amorphous ternary oxide containing indium and zinc in a mole ratio of 1 to 2, O atom (bonded to 2 In and 2 Zn; 2.55 Å from the defect) at two interstitial H from a split H2 (charge 0; as one H on metal and a hydroxyl; the metals nearest to either H are Zn at 1.6 Å, Zn at 2.4 Å, Zn at 2.4 Å, Zn at 2.5 Å and In at 2.6 Å) / LAK on r2SCAN geometries (remark: such values missed their lab check; a learned potential made the glass) / ¹⁷O quadrupole coupling C_Q (eQV_zz/h): 1.66 MHz